Simulation summary

| Formula | Space group | Case | Method | Mean radial displacement of the defect's first coordination shell (positive outward) [Å] | Largest host-atom relaxation distance [Å] |
|---|---|---|---|---|---|
| Ba3ScTi2O9 | P-3m1, trigonal | neutral vacancy on the O sublattice (VO) (next to 1 Sc and 1 Ti), 30-atom cell | GGA-PBEsol | 0.243 | 0.271 |
| La5YAs6 | C2/m, monoclinic | neutral vacancy on the As sublattice (VAs) (site 1 of 2), 36-atom cell | r²SCAN | 0.084 | 0.149 |
| La2O | P4/mmm, tetragonal | neutral vacancy on the La sublattice (VLa) (14-fold site), 24-atom cell | r²SCAN | 0.166 | 0.166 |
| AgCrTiS4 | P2, monoclinic | neutral Cr on the Ti site (CrTi) (site 1 of 2), 28-atom cell | r²SCAN | -0.025 | 0.099 |
| InGa3Te2Se2 | R3m, rhombohedral | neutral vacancy on the Se sublattice (VSe) (site 1 of 2), 32-atom cell | r2SCAN+D3(BJ) | 0.770 | 0.787 |
| Sc2HfFe9 | R-3m | neutral Fe vacancy (site 2 of 3), 36-atom cell | GGA-PBEsol | -0.096 | 0.135 |
| SnGeIn4Se8 | R3m, rhombohedral | neutral vacancy on the In sublattice (VIn) (4-fold site), 28-atom cell | r²SCAN | -0.021 | 0.374 |
| Ti4CoPd | P4/mmm, tetragonal | neutral vacancy on the Co sublattice (VCo), 24-atom cell | r²SCAN | -0.046 | 0.068 |
| YZrPSe | R3m, rhombohedral | neutral vacancy on the P sublattice (VP), 28-atom cell | r²SCAN | -0.033 | 0.062 |
| CsMgAgSe2 | C2/m | neutral Ag vacancy, 30-atom cell | r²SCAN | -0.810 | 0.810 |
| MoCuAl4 | I4/mmm | neutral Cu vacancy, 24-atom cell | r²SCAN | -0.025 | 0.045 |
| HfZrFe4 | F-43m | neutral Zr vacancy, 24-atom cell | r²SCAN | -0.051 | 0.264 |
| Sr2IrPt3Al4 | P-4m2, tetragonal | neutral vacancy on the Pt sublattice (VPt) (4-fold site), 30-atom cell | r²SCAN | -0.164 | 0.185 |
| W2Ir3Co3 | P-6m2, hexagonal | neutral Ir on the Co site (IrCo), 24-atom cell | GGA-PBEsol | 0.026 | 0.048 |
| Mg3Ga2Si3N8 | P-4, tetragonal | neutral vacancy on the Ga sublattice (VGa) (site 1 of 2), 32-atom cell | r²SCAN | 0.196 | 0.199 |
| MgZnSe2 | Cm | neutral Se vacancy (next to 4 Zn), under +0.8% of biaxial strain in the (10-10) plane ({211} on the underlying cubic axes), 32-atom cell | GGA-PBEsol | -0.059 | 0.785 |